Q: What does PBEsol, harmonic give for KBBF (KBBF) (space group R32)?
A: The PBEsol frequency of the lowest zone-center optical mode (imaginary given as negative) is 77 cm⁻¹, the highest zone-centre vibrational frequency in PBEsol neglecting LO–TO splitting is 1301 cm⁻¹, the lowest phonon frequency at cell-doubling q-points (PBEsol, negative if imaginary) is 49 cm⁻¹, the most negative imaginary-mode wavenumber calculated with the PBEsol functional (0 if none) is 0 cm⁻¹, the PBEsol highest phonon frequency ω_max is 1406 cm⁻¹ and the ⟨ωph⟩ from PBEsol is 514 cm⁻¹.

Q: What does PBEsol, harmonic give for Pd3Pb2S2 (space group R-3m)?
A: The PBEsol frequency of the lowest zone-center optical mode (imaginary given as negative) is 49 cm⁻¹, the highest zone-centre vibrational frequency in PBEsol neglecting LO–TO splitting is 338 cm⁻¹, the lowest phonon frequency at cell-doubling q-points (PBEsol, negative if imaginary) is 34 cm⁻¹, the most negative imaginary-mode wavenumber calculated with the PBEsol functional (0 if none) is 0 cm⁻¹, the PBEsol highest phonon frequency ω_max is 341 cm⁻¹ and the ⟨ωph⟩ from PBEsol is 143 cm⁻¹.

Q: What does PBEsol, harmonic give for LaNi2Al5 (space group Immm)?
A: The PBEsol frequency of the lowest zone-center optical mode (imaginary given as negative) is 97 cm⁻¹, the highest zone-centre vibrational frequency in PBEsol neglecting LO–TO splitting is 444 cm⁻¹, the lowest phonon frequency at cell-doubling q-points (PBEsol, negative if imaginary) is 73 cm⁻¹, the most negative imaginary-mode wavenumber calculated with the PBEsol functional (0 if none) is 0 cm⁻¹, the PBEsol highest phonon frequency ω_max is 449 cm⁻¹ and the ⟨ωph⟩ from PBEsol is 226 cm⁻¹.

Q: What does PBEsol, harmonic give for LuAcS3 (space group Cmcm)?
A: The PBEsol frequency of the lowest zone-center optical mode (imaginary given as negative) is 54 cm⁻¹, the highest zone-centre vibrational frequency in PBEsol neglecting LO–TO splitting is 353 cm⁻¹, the lowest phonon frequency at cell-doubling q-points (PBEsol, negative if imaginary) is 37 cm⁻¹, the most negative imaginary-mode wavenumber calculated with the PBEsol functional (0 if none) is 0 cm⁻¹, the PBEsol highest phonon frequency ω_max is 353 cm⁻¹ and the ⟨ωph⟩ from PBEsol is 171 cm⁻¹.

Q: What does PBEsol, harmonic give for La3ZrSb5 (space group P63/mcm)?
A: The PBEsol frequency of the lowest zone-center optical mode (imaginary given as negative) is 40 cm⁻¹, the highest zone-centre vibrational frequency in PBEsol neglecting LO–TO splitting is 223 cm⁻¹, the lowest phonon frequency at cell-doubling q-points (PBEsol, negative if imaginary) is 40 cm⁻¹, the most negative imaginary-mode wavenumber calculated with the PBEsol functional (0 if none) is 0 cm⁻¹, the PBEsol highest phonon frequency ω_max is 223 cm⁻¹ and the ⟨ωph⟩ from PBEsol is 113 cm⁻¹.

Task: estimate the PBEsol, harmonic result for K2Pd3Se4 (space group Fmmm).
Answer: PBEsol frequency of the lowest zone-center optical mode (imaginary given as negative) 68 cm⁻¹, highest zone-centre vibrational frequency in PBEsol neglecting LO–TO splitting 257 cm⁻¹, lowest phonon frequency at cell-doubling q-points (PBEsol, negative if imaginary) 17 cm⁻¹, most negative imaginary-mode wavenumber calculated with the PBEsol functional (0 if none) 0 cm⁻¹, PBEsol highest phonon frequency ω_max 259 cm⁻¹ and ⟨ωph⟩ from PBEsol 131 cm⁻¹

Task: estimate the PBEsol, harmonic result for benitoite-type BaTiGe3O9 (element: Ge).
Answer: PBEsol frequency of the lowest zone-center optical mode (imaginary given as negative) 53 cm⁻¹, highest zone-centre vibrational frequency in PBEsol neglecting LO–TO splitting 902 cm⁻¹, lowest phonon frequency at cell-doubling q-points (PBEsol, negative if imaginary) -33 cm⁻¹, most negative imaginary-mode wavenumber calculated with the PBEsol functional (0 if none) -33 cm⁻¹ and PBEsol highest phonon frequency ω_max 902 cm⁻¹

Q: What does PBEsol, harmonic give for SrZrO3 (SZO) (space group R-3c)?
A: The PBEsol frequency of the lowest zone-center optical mode (imaginary given as negative) is -47 cm⁻¹, the highest zone-centre vibrational frequency in PBEsol neglecting LO–TO splitting is 791 cm⁻¹, the lowest phonon frequency at cell-doubling q-points (PBEsol, negative if imaginary) is 46 cm⁻¹, the most negative imaginary-mode wavenumber calculated with the PBEsol functional (0 if none) is -47 cm⁻¹ and the PBEsol highest phonon frequency ω_max is 791 cm⁻¹.

Task: estimate the PBEsol, harmonic result for Cs2TlBiF6 (space group Fm-3m).
Answer: PBEsol frequency of the lowest zone-center optical mode (imaginary given as negative) -75 cm⁻¹, highest zone-centre vibrational frequency in PBEsol neglecting LO–TO splitting 446 cm⁻¹, lowest phonon frequency at cell-doubling q-points (PBEsol, negative if imaginary) -74 cm⁻¹, most negative imaginary-mode wavenumber calculated with the PBEsol functional (0 if none) -75 cm⁻¹, PBEsol highest phonon frequency ω_max 446 cm⁻¹ and octahedral rotation mode frequency in PBEsol (negative values denote imaginary frequencies) -75 cm⁻¹

Q: What does PBEsol, harmonic give for Ba2AuBi (space group Fm-3m) (element: Au)?
A: The PBEsol frequency of the lowest zone-center optical mode (imaginary given as negative) is 33 cm⁻¹, the highest zone-centre vibrational frequency in PBEsol neglecting LO–TO splitting is 86 cm⁻¹, the lowest phonon frequency at cell-doubling q-points (PBEsol, negative if imaginary) is 26 cm⁻¹, the most negative imaginary-mode wavenumber calculated with the PBEsol functional (0 if none) is 0 cm⁻¹, the PBEsol highest phonon frequency ω_max is 108 cm⁻¹ and the ⟨ωph⟩ from PBEsol is 59 cm⁻¹.

Task: estimate the PBEsol, harmonic result for Tl2ThF6 (space group P-62m).
Answer: PBEsol frequency of the lowest zone-center optical mode (imaginary given as negative) 18 cm⁻¹, highest zone-centre vibrational frequency in PBEsol neglecting LO–TO splitting 438 cm⁻¹, lowest phonon frequency at cell-doubling q-points (PBEsol, negative if imaginary) 19 cm⁻¹, most negative imaginary-mode wavenumber calculated with the PBEsol functional (0 if none) 0 cm⁻¹, PBEsol highest phonon frequency ω_max 448 cm⁻¹ and ⟨ωph⟩ from PBEsol 179 cm⁻¹

Task: estimate the PBEsol, harmonic result for Tl3SbSe3 (space group R3m).
Answer: PBEsol frequency of the lowest zone-center optical mode (imaginary given as negative) 28 cm⁻¹, highest zone-centre vibrational frequency in PBEsol neglecting LO–TO splitting 196 cm⁻¹, lowest phonon frequency at cell-doubling q-points (PBEsol, negative if imaginary) 13 cm⁻¹, most negative imaginary-mode wavenumber calculated with the PBEsol functional (0 if none) 0 cm⁻¹, PBEsol highest phonon frequency ω_max 211 cm⁻¹ and ⟨ωph⟩ from PBEsol 80 cm⁻¹